| Crystal | Space group | Theory | Remark | ΔH$_{f}$ [eV atom⁻¹] |
|---|---|---|---|---|
| Mg4La4N4S3O | Cm | MACE-MPA-0 (machine-learned potential) | - | -1.4 |
| ordered PbSe$_{0.25}$Te$_{0.25}$S$_{0.5}$ | Cmmm, No. 65 | MS2 | doubtful: it includes the strain energy of another functional's geometry | -0.4 |